DFT results

- 4H-SiC (P63mc), Be on C's site, on the quasi-cubic site of C, net spin 3 μB at charge +1 and 2 μB at charge 0: DFT (r2SCAN) (remark: one charge is never the lowest (negative U); the same atoms are lower as another defect; the spin is unsure; such values missed their lab check) full width at half maximum of the emission band at 0 K for electron capture at charge +1 0.38 eV
- the aqueous conversion of [VOCl2(H2O)3] (distorted octahedral, doublet) to [VOCl2(H2O)2] (square pyramidal, doublet), balanced by liquid water: ωB97M-V/SMD//B3LYP-D4 with no outer waters (remark: not checked against measurements) ΔG° at 25 °C 2.2 kJ mol⁻¹
- gaseous SiF(NMe2)2, name: bis(dimethylamido)fluorosilicon: B2GP-PLYP-D3(BJ)//ωB97X-D3(BJ) (remark: not checked against measurements) IE_v 7.23 eV, adiabatic ionization potential 5.77 eV, vertical electron affinity 0.38 eV, adiabatic electron affinity 1.22 eV, vertical detachment energy (VDE) of the anion 1.89 eV
- phosphosilicate glass with one P to eight Si (modelled as Si32P4O74), one He atom, at one cell's lowest site, centred 3.04 Å from the nearest atom of the undisturbed glass, closest contact He to O 3.08 Å, at rest: r2SCAN+rVV10 (remark: the glass is a bond-switching model) Bader charge on He -0.01 e, maximum host-atom displacement 0.20 Å, ΔE_strain of the amorphous host 0.00 eV
- CuAu-I Ga0.5Al0.5As, Ti incorporated on the Ga sublattice (TiGa), alloy with an ordered atomic arrangement: r2SCAN with HSE06 band edges (remark: less sure for a partly filled d or f shell; this method missed its lab check) donor level (+/0) above E_v 0.75 eV, donor level (+/0) below E_c 1.10 eV, acceptor level (0/-) above E_v 1.50 eV, acceptor level (0/-) below E_c 0.35 eV
- isolated neutral Li–Mg atom pair, lowest-energy electronic solution found, classical scattering integral over the repulsive part of the pair potential, energy as E_CM: scalar-relativistic LDA (remark: not checked against measurements) momentum-transfer cross section at 100 eV 1.29 Å², momentum-transfer cross section at 300 eV 0.586 Å², momentum-transfer cross section at 1000 eV 0.183 Å², momentum-transfer cross section at 3000 eV 0.0556 Å²
- the gas-phase reaction SnCpMe3 → SnMe3 + Cp: a collision-limit estimate on ωB97M-V//PBE0-D3(BJ) (remark: not checked against measurements) log10 of an upper bound on the high-pressure rate constant in s⁻¹ at 200 °C -7.3, log10 of an upper bound on the high-pressure rate constant in s⁻¹ at 300 °C -2.6, log10 of an upper bound on the high-pressure rate constant in s⁻¹ at 400 °C 0.6
- anatase (titanium(IV) oxide), Ge incorporated on the Ti sublattice (GeTi), charge 0, atom: O with 1 Ge at 1.89 Å and 2 Ti at 1.92 to 2.03 Å, 1.9 Å from the defect: r2SCAN ΔSCF (remark: such values missed their lab check) O 1s binding energy shift with respect to the pristine bulk 0.10 eV, O 1s BE shift due to initial-state effects, relative to the perfect lattice -0.04 eV, final-state contribution to the O 1s core-level shift relative to the perfect crystal 0.14 eV